a-In-Ga-Zn-O (In:Ga:Zn = 2:1:2) containing an F_i defect, charge: -1, species: fluoride, F neighbors: Zn 1.95 Å, In 2.09 Å by r²SCAN (remark: a learned potential made the glass) => highest local vibrational mode frequency of the defect (harmonic, frozen host) 468 cm^-1, QTAIM charge of that F atom -0.78 e
a-In-Ga-Zn-O (In:Ga:Zn = 2:3:1) containing an Cl_i defect, charge -1, as a chloride ion, with Cl bonded to In at 2.48 Å, In at 2.70 Å, In at 2.76 Å by r²SCAN (remark: a learned potential made the glass) => highest local vibrational mode frequency of the defect (harmonic, frozen host) 290 cm^-1, QTAIM charge of that Cl atom -0.64 e
a-InGaZnO (In:Ga:Zn = 1:3:2) with one O atom replaced by Cl, charge -1, as a chloride ion, with two electrons trapped near it, with Cl bonded to Zn at 2.44 Å, Ga at 2.45 Å, Zn at 2.64 Å by r²SCAN (remark: a learned potential made the glass; the ion has left its site, so it's more like an interstitial near a neutral vacancy) => highest local vibrational mode frequency of the defect (harmonic, frozen host) 269 cm^-1, QTAIM charge of that Cl atom -0.68 e
a-InGaZnO (In:Ga:Zn = 5:1:6) with one O atom replaced by Cl, charge -1, as a chloride ion, with two electrons trapped near it, with Cl bonded to In at 2.67 Å, Zn at 2.73 Å, Zn at 2.75 Å, In at 2.76 Å, In at 2.81 Å by r²SCAN (remark: a learned potential made the glass; the ion has left its site, so it's more like an interstitial near a neutral vacancy; in a larger cell the conduction band may take its electrons) => highest local vibrational mode frequency of the defect (harmonic, frozen host) 254 cm^-1, QTAIM charge of that Cl atom -0.70 e
N on O's site in amorphous In-Ga oxide (In:Ga = 1:2), charge -1, as a nitride ion, with N bonded to Ga at 1.88 Å, Ga at 1.88 Å, In at 2.19 Å, In at 2.48 Å by r²SCAN (remark: a learned potential made the glass) => highest local vibrational mode frequency of the defect (harmonic, frozen host) 675 cm^-1, QTAIM charge of that N atom -1.57 e
Cl on O's site in amorphous In-Ga-Zn oxide (In:Ga:Zn = 1:1:4), charge -1, as a chloride ion, with two electrons trapped near it, with Cl bonded to Zn at 2.32 Å, Ga at 2.38 Å, Zn at 2.60 Å by r²SCAN (remark: a learned potential made the glass) => highest local vibrational mode frequency of the defect (harmonic, frozen host) 284 cm^-1, QTAIM charge of that Cl atom -0.67 e
a-Ga-Zn-O (Ga:Zn = 2:1) containing an Cl_i defect, charge -1, as a chloride ion, with Cl bonded to Zn at 2.32 Å, Zn at 2.73 Å by r²SCAN (remark: a learned potential made the glass) => highest local vibrational mode frequency of the defect (harmonic, frozen host) 238 cm^-1, QTAIM charge of that Cl atom -0.69 e
amorphous InGaZnO4 (quenching rate = 270 K/ps) with one O atom replaced by F, charge -1, as a fluoride ion, with two electrons trapped near it, with F bonded to Ga at 1.95 Å, Zn at 2.25 Å, In at 2.29 Å by r²SCAN (remark: a learned potential made the glass; in a larger cell the conduction band may take its electrons) => highest local vibrational mode frequency of the defect (harmonic, frozen host) 372 cm^-1, QTAIM charge of that F atom -0.79 e
one added water molecule (whole or as two hydroxyls) in amorphous Ga2O3, charge 0, as two hydroxyls, with O bonded to Ga at 1.88 Å, Ga at 1.95 Å, and O bonded to Ga at 1.99 Å, Ga at 2.03 Å by r²SCAN (remark: a learned potential made the glass) => highest local vibrational mode frequency of the defect (harmonic, frozen host) 3780 cm^-1, average net Bader charge on that O -1.29 e
a-In-Ga-Zn-O (In:Ga:Zn = 1:3:6) containing an F_i defect, charge: -1, species: fluoride, F neighbors: In 2.13 Å, In 2.21 Å by r²SCAN (remark: a learned potential made the glass) => highest local vibrational mode frequency of the defect (harmonic, frozen host) 419 cm^-1, QTAIM charge of that F atom -0.80 e
N on O's site in amorphous In-Zn oxide (In:Zn = 1:3), charge -1, as a nitride ion, with N bonded to Zn at 1.90 Å, Zn at 1.92 Å, Zn at 1.93 Å, In at 2.09 Å by r²SCAN (remark: a learned potential made the glass; in a larger cell the conduction band may take its electrons) => highest local vibrational mode frequency of the defect (harmonic, frozen host) 651 cm^-1, QTAIM charge of that N atom -1.53 e
a-In-Ga-Zn-O (In:Ga:Zn = 1:4:1) containing an Cl_i defect, charge -1, as a chloride ion, with Cl bonded to Ga at 2.30 Å, In at 2.55 Å by r²SCAN (remark: a learned potential made the glass) => highest local vibrational mode frequency of the defect (harmonic, frozen host) 289 cm^-1, QTAIM charge of that Cl atom -0.62 e
a-In-Ga-O (In:Ga = 3:1) containing an O_i defect, charge -2, as an oxide ion, with O bonded to Ga at 1.88 Å, Ga at 1.88 Å, In at 2.07 Å by r²SCAN (remark: a learned potential made the glass) => highest local vibrational mode frequency of the defect (harmonic, frozen host) 666 cm^-1, QTAIM charge of that O atom -1.31 e
F on O's site in amorphous In-Ga-Zn oxide (In:Ga:Zn = 2:1:3), charge -1, as a fluoride ion, with two electrons trapped near it, with F bonded to Ga at 1.88 Å, Zn at 2.12 Å by r²SCAN (remark: a learned potential made the glass; in a larger cell the conduction band may take its electrons) => highest local vibrational mode frequency of the defect (harmonic, frozen host) 437 cm^-1, QTAIM charge of that F atom -0.80 e
Cl-doped amorphous Ga-Zn-O (one Cl_O, Ga:Zn = 5:1), charge -1, as a chloride ion, with two electrons trapped near it, with Cl bonded to Ga at 2.31 Å, Ga at 2.40 Å, Ga at 2.70 Å by r²SCAN (remark: a learned potential made the glass) => highest local vibrational mode frequency of the defect (harmonic, frozen host) 321 cm^-1, QTAIM charge of that Cl atom -0.66 e
one added water molecule (whole or as two hydroxyls) in amorphous In-Ga-Zn oxide (In:Ga:Zn = 1:2:1), charge 0, as two hydroxyls, with O bonded to Ga at 1.83 Å, In at 2.09 Å, and O bonded to In at 2.13 Å, In at 2.28 Å by r²SCAN (remark: a learned potential made the glass) => highest local vibrational mode frequency of the defect (harmonic, frozen host) 3732 cm^-1, average net Bader charge on that O -1.27 e